crystal & symmetry & system & theory & result \\
\hline
Hg2ZnSeTe2 & Imm2 & - & Stillinger-Weber (force field) & Hill-averaged shear modulus GH 17.23 GPa; Young's modulus (Voigt–Reuss–Hill average) 46.26 GPa; isotropic Poisson ratio (VRH) 0.342; vL (polycrystal) 3.109 km/s; transverse sound velocity vt of the polycrystalline aggregate 1.523 km/s; θD from elastic constants 164.2 K \\
ordered CuS0.5Te0.5 & R3m & - & PET-OMAD-S (machine-learned potential) & Hill-averaged shear modulus GH 8.02 GPa; Young's modulus (Voigt–Reuss–Hill average) 23.23 GPa; elastic stiffness coefficient c11 88.39 GPa; elastic stiffness coefficient c12 71.51 GPa; elastic stiffness coefficient c13 65.77 GPa; elastic stiffness coefficient c33 95.41 GPa \\
Cd7S4Te2Se & Imm2 & - & Stillinger-Weber (force field) & Hill-averaged shear modulus GH 31.35 GPa; Young's modulus (Voigt–Reuss–Hill average) 78.73 GPa; max. Γ phonon freq. (computed cell) 367.0 1/cm; alloy formation enthalpy from the Imm2 parent compounds Cd7S4Se3 and Cd7S4Te3 1.118 meV atom⁻¹; isotropic Poisson ratio (VRH) 0.256; vL (polycrystal) 4.219 km/s \\
CsKRb3F5 & Cm & - & PET-MAD-S 1.6+D3(BJ) (machine-learned potential) & Hill-averaged shear modulus GH 13.25 GPa; Young's modulus (Voigt–Reuss–Hill average) 34.87 GPa; max. Γ phonon freq. (computed cell) 247.9 1/cm; alloy formation enthalpy from the C2/m parent compounds CsRb4F5 and CsK4F5 2.002 meV atom⁻¹; isotropic Poisson ratio (VRH) 0.316; vL (polycrystal) 3.538 km/s \\
ordered Sn0.5Si0.5O2 & Cmmm & - & PET-OMAD-S (machine-learned potential) & Hill-averaged shear modulus GH 127.1 GPa; Young's modulus (Voigt–Reuss–Hill average) 323.7 GPa; isotropic Poisson ratio (VRH) 0.274; vL (polycrystal) 8.331 km/s; transverse sound velocity vt of the polycrystalline aggregate 4.651 km/s; θD from elastic constants 717.2 K \\
Mg2Zn2S3Te & P3m1 & - & DFT (LDA) & Hill-averaged shear modulus GH 21.02 GPa; Young's modulus (Voigt–Reuss–Hill average) 56.69 GPa; elastic stiffness coefficient c11 91.03 GPa; elastic stiffness coefficient c12 48.93 GPa; elastic stiffness coefficient c13 41.75 GPa; elastic stiffness coefficient c33 115.2 GPa \\
Rb2CaCdF6 & Fm-3m & - & DFT-PBEsol & Hill-averaged shear modulus GH 25.46 GPa; Young's modulus (Voigt–Reuss–Hill average) 66.51 GPa; elastic stiffness coefficient c11 112.9 GPa; elastic stiffness coefficient c12 29.25 GPa; elastic stiffness coefficient c44 18.06 GPa \\
Mo2Co3Pt & P-6m2 & - & MACE-MPA-0 (machine-learned potential) & Hill-averaged shear modulus GH 61.65 GPa; Young's modulus (Voigt–Reuss–Hill average) 168.8 GPa; elastic stiffness coefficient c11 320.9 GPa; elastic stiffness coefficient c12 214.9 GPa; elastic stiffness coefficient c13 130.4 GPa; elastic stiffness coefficient c33 342.2 GPa \\
Ni5InP & P4/mmm & - & PET-OMat-S (machine-learned potential) & Hill-averaged shear modulus GH 70.09 GPa; Young's modulus (Voigt–Reuss–Hill average) 185.2 GPa; elastic stiffness coefficient c11 247.1 GPa; elastic stiffness coefficient c12 150.9 GPa; elastic stiffness coefficient c13 121.7 GPa; elastic stiffness coefficient c33 267.9 GPa \\
marcasite iron ditelluride & Pnnm & at 4.5 GPa & DFT (r2SCAN) & Hill-averaged shear modulus GH 88.87 GPa; Young's modulus (Voigt–Reuss–Hill average) 213.7 GPa; isotropic Poisson ratio (VRH) 0.202; vL (polycrystal) 5.295 km/s; transverse sound velocity vt of the polycrystalline aggregate 3.236 km/s \\
Al4NP3 & P-4m2 & - & SevenNet-l3i5+D3(BJ) (machine-learned potential) & Hill-averaged shear modulus GH 44.08 GPa; Young's modulus (Voigt–Reuss–Hill average) 115.0 GPa; elastic stiffness coefficient c11 166.0 GPa; elastic stiffness coefficient c12 60.25 GPa; elastic stiffness coefficient c13 80.93 GPa; elastic stiffness coefficient c33 113.7 GPa \\
Cu3In2 & P-3m1 & - & MACE-MPA-0 (machine-learned potential) & Hill-averaged shear modulus GH 13.66 GPa; Young's modulus (Voigt–Reuss–Hill average) 38.78 GPa; elastic stiffness coefficient c11 106.0 GPa; elastic stiffness coefficient c12 78.08 GPa; elastic stiffness coefficient c13 56.39 GPa; elastic stiffness coefficient c33 130.2 GPa \\